According to rev-vdW-DF2, the band of the Si-O stretch of O bonded to Si and Y (the higher in wavenumber of 2 such; one mode per cell) at the reacting site before the step Y-O-H* + HfCl4 → Y-O-HfCl3* + HCl (earlier: YCp3 binds at O-H and loses Cp as CpH, then H2O replaces the grafted group's Cp with OH, releasing CpH (twice)) on α-cristobalite SiO₂(101) surface with 4.9 single silanol groups per nm² (lateral cell size 1.6 nm²) (remark: such values missed their lab check in r2SCAN+rVV10; one OH had gained or lost an atom beforehand, which the equation doesn't show) has a vibrational frequency in the harmonic approximation of 1057 1/cm.
According to rev-vdW-DF2, the band of the Si-Cl stretch of Cl bonded to Si (mixed with the motion of the slab's own bonds; one mode per cell) at the reacting site after the step GaCl3(g) → GaCl2* + Cl* (at two bonded surface atoms (bare Si and bare Si)) on otherwise hydrogen-terminated Si(110) surface (lateral cell size 1.3 nm²) (remark: the product may have lower forms) has a vibrational frequency in the harmonic approximation of 492 1/cm.
According to r2SCAN+rVV10, the band of the Si-N stretch of NH2 bonded to Hf and Si (the higher in wavenumber of 2 such; one mode per cell) at the reacting site after the step N-H* + N-Hf(NH2)3* → (N)2Hf(NH2)2* + NH3 (earlier: HfCl4 binds at N-H and loses Cl as HCl, then NH3 replaces the grafted group's Cl with NH2, releasing HCl (three times)) on β-Si3N4(0001) with 6.0 NH2 and 6.0 NH per nm² (1.5 nm² cell) (remark: such values missed their lab check in r2SCAN+rVV10; the product may have lower forms) has a vibrational frequency in the harmonic approximation of 812 1/cm and a harmonic freq. (deuterated, H → D) of 779 1/cm.
At the PBEsol level, the H interstitial paired with a Cl-on-Se substitution in 2H-WSe₂ in P6₃/mmc (2H polytype, at the measured lattice, charge 0, Cs symmetry, local vibrational mode: the highest of 3, mainly a stretch of W-H) shows a vibrational frequency in the harmonic approximation of 2257 1/cm.